Formula, Space group, Case, Method, Remark, Result
Cs2AsOF5, I4mm, -, MACE-MPA-0 (machine-learned potential), -, Hill shear modulus 4.01 GPa; Hill-averaged Young's modulus 11.05 GPa; c11 17.69 GPa; c12 12.15 GPa; c13 12.63 GPa; c33 31.29 GPa
Zr3Mg2, R-3m, -, GGA-PBEsol, -, D(E) averaged from about 0.2 eV below to about 0.2 eV above EF 1.367 states/eV per atom; Hill shear modulus 22.19 GPa; Hill-averaged Young's modulus 60.82 GPa; c11 122.7 GPa; c12 67.45 GPa; c13 44.42 GPa
BaZnBiF, P4/nmm, -, DFT-LDA, -, E_form -1.82 eV per atom
rocksalt hafnium(IV) carbide, -, +2% equibiaxial strain in (111), PET-OMAD-S (machine-learned potential), -, mean atomic volume 12.6 Å^3/atom
MnGaSi, I4/mmm, +1% equibiaxial strain in (001), r²SCAN, -, "D(E) averaged from about 0.2 eV below to about 0.2 eV above EF 0.412 states/eV per atom; E_strain 2.529 meV atom⁻¹; average in-plane normal stress (+ tensile, − compressive) 3.107 GPa"
Hg4SSeTe2, P3m1, -, r²SCAN, without LO-TO splitting, ω_max(Γ) 241 cm⁻¹
2H-niobium(IV) selenide, -, "biaxially strained by +4.5% in the (0001) plane, cell otherwise fixed", GFN1-xTB (tight binding), -, frequency of the lowest Γ-point optical mode (negative values denote imaginary frequencies) -45.54 cm⁻¹
Ba2In6BiSb, Amm2, -, r²SCAN+SOC, -, D(E) averaged from about 0.2 eV below to about 0.2 eV above EF 0.373 states/eV per atom